Calculations on Li2BiVO6 in R3 with PET-MAD-S 1.6+D3(BJ) (machine-learned potential) yield a second-order elastic constant C<sub>44</sub> of 52.49 GPa, a Poisson's ratio ν<sub>H</sub> in the Hill approximation of 0.273, a longitudinal sound velocity v<sub>l</sub> (polycrystalline) of 5.704 km s⁻¹, a shear sound speed (polycrystalline) of 3.188 km s⁻¹ and an elastic-constant Debye temperature T<sub>D</sub> of 488.1 K.
With PET-OMat-S (machine-learned potential), we obtain for InScN<sub>2</sub> in No. 166 a second-order elastic constant C<sub>44</sub> of 74.32 GPa, a Poisson's ratio ν<sub>H</sub> in the Hill approximation of 0.273, a longitudinal sound velocity v<sub>l</sub> (polycrystalline) of 6.899 km s⁻¹, a shear sound speed (polycrystalline) of 3.856 km s⁻¹ and an elastic-constant Debye temperature T<sub>D</sub> of 553.9 K.